Calculated properties

| crystal | system | method | remark | stable charge across the gap of Si [e] |
|---|---|---|---|---|
| a Si vacancy with added 2 H near the interface of SiO2 on Si(001) (model 2) | 2.7 Å into the Si from interface 1 | hybrid DFT (HSE06) | one site in one model; shallow levels aren't counted | 0.00 |